[rev-vdW-DF2] AlI₃ on clean Cu(111), molecular adsorbate, areal density 1.14 nm⁻² (remark: partly dissociated, with a bond stretched by over 18%): minimum Al-Cu distance between adsorbate Al and surface Cu = 2.48 Å